formula, space group, system, functional, remark, result
MoW₂O₉, Cmmm, under uniaxial strain of -0.75% in the [010] direction, DFT-PBE, doubtful: the gap is so narrow that the bands may be inverted, average electron effective mass 0.23 m₀
PbMgLi₄O₄, C2/m, -, MACE-MPA-0 (machine-learned potential), -, volume per atom 12.1 Å^3/atom
Ni₄SiGe₃, Pm, -0.75% equibiaxial strain in (010), DFT-PBEsol, -, first-shell Si bond distance (max.) 2.421 Å; relative change in the (010) interplanar spacing 0.986 %
W₂MoSe₉, Cmmm, -, DFT (r2SCAN), -, density of states within about 0.4 eV of the Fermi energy 0.730 states/eV per atom
Ti₂P₂As₃Cl₃, Cm, -, DFT (LDA), -, density of states within about 0.2 eV of the Fermi energy 0.587 states/eV per atom
ZrTi3Si2Ge2, Pm, -, MACE-MPA-0 (machine-learned potential), -, volume per atom 16.1 Å^3/atom
VTe₂, -, "isolated sheet, +0.75% in-plane uniaxial strain perpendicular to the shortest lattice vector", DFT-PBE, -, highest spin moment of any atom 0.991 μ_B; total energy per atom referenced to zero strain 0.233 meV per atom; uniaxial stress (tension positive) 0.299 N/m
TaInN₂O, C2/m, under 12 GPa pressure, HSE06@PBE, -, computed lowest direct bandgap 1.934 eV